Computed values

r²SCAN gives MnFe₂ (C2/m) an enthalpy of formation of 0.07 eV/atom.

r2SCAN+rVV10 gives SiTeCl (C2/m) a Bader volume averaged over Si sites of 13.6 Å3, a Bader volume averaged over Te sites of 45.2 Å3 and a Bader volume averaged over Cl sites of 33.4 Å3.

r²SCAN predicts that YMg₃ (Pm3̄m) has a CIE L* of 76, an a* value of 6, a yellowness (b*) of 7 and a C* value in CIELAB color space of 9.

r²SCAN gives SrRuSi₃ (I4mm) an abs. cross section per particle volume (small sphere in water, 400–700 nm) of 21 μm²/μm³ and an abs. cross section per particle volume (small sphere in water, 700–1350 nm) of 4.5 μm²/μm³.

r2SCAN+SOC predicts that AsP₃ (R3m) has a SOC-corrected r2SCAN band gap of 0.24 eV.

r2SCAN+U gives SrYCoO₄ (C2) an EFG tensor eigenvalue Vzz for Sr of -4.53 ×10²¹ V/m², a quadrupole asymmetry parameter for strontium of 0.24, an absolute value of eQV_zz/h at the strontium nucleus of 33.4 MHz, a highest-frequency Sr NQR line of 5.54 MHz, an EFG tensor eigenvalue Vzz for Y of -6.88 ×10²¹ V/m² and a quadrupole asymmetry parameter for yttrium of 0.29.

r2SCAN+U gives BaIn₂CrF₈ (P1̄) a V/N of 16.2 Å³/atom.

r²SCAN gives Li₃Sc₂USe₆ (C2/m) an effective mass of electrons of 0.55 m_e.

r²SCAN gives Ca₂Ni₃B₆ (Cmmm) an abs. cross section per particle volume (small sphere in water, 400–700 nm) of 20 μm²/μm³ and an abs. cross section per particle volume (small sphere in water, 700–1350 nm) of 4.6 μm²/μm³.

r²SCAN predicts that BaPdPt₂Si₂ (P3̄m1) has a DOS(EF) of 0.46 per eV per atom.

r2SCAN+rVV10 gives Cs2KInCl5 (Cmc21) a V/N of 32.8 Å³/atom.

r2SCAN+rVV10 predicts that RbLuGeS3 (P21/m) has an enthalpy of formation of -1.52 eV/atom.

r²SCAN gives Sc₄CoRh₂ (R3̄m) (remark: metallic, and in good metals electrons carry most of the heat) a B/G of 2.66, a speed of sound (longitudinal) of 5.17 km/s, a transverse sound velocity of 2.59 km/s, a mean sound velocity vm of 2.90 km/s, a θ_Debye of 328 K and a glass limit of κ_lat of 0.83 W/m·K.

r²SCAN predicts that TiCu₂Zn₃ (P4/mmm) has a number of electrons in occupied 3d states per Ti atom of 3.2, a barycentre of the filled part of the Ti 3d band referenced to the Fermi energy of -1.57 eV, a number of electrons in occupied 3d states per Cu atom of 9.8, a barycentre of the filled part of the Cu 3d band referenced to the Fermi energy of -3.36 eV, a number of electrons in occupied 3d states per Zn atom of 10 and a barycentre of the filled part of the Zn 3d band referenced to the Fermi energy of -7.57 eV.

HSE06 gives CuMgCoO₄ (Imma) a calculated band-gap energy of 2.26 eV.

r2SCAN shifted to the HSE06 gap gives MnFe₃S₄ (P4̄3m) a long-wavelength refractive index of 2.61, an ε∞ of 6.79, a refractive index at 589 nm of 2.90, a direct absorption onset at α = 1 μm⁻¹ of 2.64 eV, a calculated blueshift of the absorption onset from the bandgap of 0.23 eV and a direct absorption onset at α = 10 μm⁻¹ of 2.76 eV.